Task: estimate the HSE06-D3(BJ)//r2SCAN+rVV10 with a ωB97M-V cluster correction result for the reaction O-WF5* + MeNH2 → O-WF4(NHMe)* + HF (co-reactant's ligand exchange; following O-H* + WF6 → O-WF5* + HF; the grafted W is bonded to one O of the surface) on SiO2(101) (α-cristobalite, 4.9 single silanols/nm²) (cell area 1.63 nm²) (remark: not checked against measurements).
Answer: adsorption energy E_ads of the reactant (negative = exothermic) -1.02 eV, ΔE from infinitely separated reactants to infinitely separated products -0.02 eV, ΔE (separated reactants → adsorbed products, before desorption) -0.40 eV and energy cost of releasing the product molecule from the surface into the gas phase 0.39 eV